DFT results

We ran r²SCAN on a (02-21)-oriented surface of La3ThRu6Os2 [R-3m] (remark: on (02−21), C next to La and Ru, H to Ru and Th) and found that its E_FS(CH4 dissociation, adjacent fragments, r²SCAN) is -1.12 eV.
When a (110)-oriented surface of Cu4Si [P2_13] is calculated with r²SCAN (remark: on (110), C next to Si, H to Cu), the E_FS(CH4 dissociation, adjacent fragments, r²SCAN) is 0.10 eV.
We ran r²SCAN on a (135)-oriented surface of YNiIn2 [Cmcm] (remark: on (135), next to Ni and Y) and found that its E_FS(CH4 dissociation, adjacent fragments, r²SCAN) is -0.20 eV.
We ran r²SCAN on the (111) surface of LiThCu4 [F-43m] (remark: on the Cu side of (111), C next to Th, H to Cu) and found that its E_FS(CH4 dissociation, adjacent fragments, r²SCAN) is -0.07 eV.
When a (111)-oriented surface of Y2NiIr [Fm-3m] is calculated with r²SCAN (remark: on (111), next to Ni and Y), the E_FS(CH4 dissociation, adjacent fragments, r²SCAN) is -0.45 eV.
We ran r²SCAN on a (010)-oriented surface of Y2HfRu [Pnma] (remark: on (010), C next to Y, H to Hf and Y) and found that its E_FS(CH4 dissociation, adjacent fragments, r²SCAN) is -1.45 eV.
When the (11-20) surface of ZnHfN2 [P3m1] is calculated with r²SCAN (remark: on (11−20), C next to Hf and Zn, H to N), the E_FS(CH4 dissociation, adjacent fragments, r²SCAN) is -0.71 eV.
When a (001)-oriented surface of LuCo2B2 [I4/mmm] is calculated with r²SCAN (remark: on (001), nearest to B and Lu), the E_FS(CH4 dissociation, adjacent fragments, r²SCAN) is -0.67 eV.
We ran r²SCAN on a (10-11)-oriented surface of Ir3Te2Se6 [R-3] (remark: on the Se side of (10−11), C next to Ir, H to Se) and found that its E_FS(CH4 dissociation, adjacent fragments, r²SCAN) is 0.52 eV.
When a (0001)-oriented surface of Y2Th3Sn3 [P6_3/mcm] is calculated with r²SCAN (remark: on (0001), C next to Y, H to Th and Y), the E_FS(CH4 dissociation, adjacent fragments, r²SCAN) is -0.95 eV.
We ran r²SCAN on a (021)-oriented surface of Ba4Zn5As4O3 [C222_1] (remark: on (021), C next to Ba and Zn, H to O) and found that its E_FS(CH4 dissociation, adjacent fragments, r²SCAN) is -0.04 eV.
We ran r²SCAN on a (001)-oriented surface of Pd2Th5O12 [Cmmm] (remark: on (001), C next to Pd, H to O) and found that its E_FS(CH4 dissociation, adjacent fragments, r²SCAN) is 0.62 eV.
When a (103)-oriented surface of TmTcN2 [Pnma] is calculated with r²SCAN (remark: on (103), C next to Tc, H to Tc and Tm), the E_FS(CH4 dissociation, adjacent fragments, r²SCAN) is -0.76 eV.
When a (010)-oriented surface of Y12Co5Al [Immm] is calculated with r²SCAN (remark: on (010), C next to Y, H to Co and Y), the E_FS(CH4 dissociation, adjacent fragments, r²SCAN) is -1.23 eV.
When a (0001)-oriented surface of In2As3P3 [R3m] is calculated with r²SCAN (remark: on the InP3 side of (0001), nearest to In and P), the E_FS(CH4 dissociation, adjacent fragments, r²SCAN) is 0.04 eV.
When a (1110)-oriented surface of TiNi6Pt4ZnAl8 [P4mm] is calculated with r²SCAN (remark: on the TiNi4Pt2ZnAl4 side of (1 1 10), C next to Ti, H to Pt), the E_FS(CH4 dissociation, adjacent fragments, r²SCAN) is 0.14 eV.
When a (10-11)-oriented surface of Co4AlSi3 [R3] is calculated with r²SCAN (remark: on the CoAl side of (10−11), next to Al and Co), the E_FS(CH4 dissociation, adjacent fragments, r²SCAN) is -0.08 eV.
We ran r²SCAN on a (001)-oriented surface of Sc3Hf2Sn3 [Cmcm] (remark: on (001), C next to Sc, H to Hf and Sc) and found that its E_FS(CH4 dissociation, adjacent fragments, r²SCAN) is -0.90 eV.
We ran r²SCAN on a (210)-oriented surface of TaNbSi [Pnma] (remark: on (210), next to Nb and Ta) and found that its E_FS(CH4 dissociation, adjacent fragments, r²SCAN) is -1.41 eV.
When the (001) surface of Y3Zr2PbSn2 [Cmcm] is calculated with r²SCAN (remark: on (001), C next to Zr, H to Y and Zr), the E_FS(CH4 dissociation, adjacent fragments, r²SCAN) is -0.79 eV.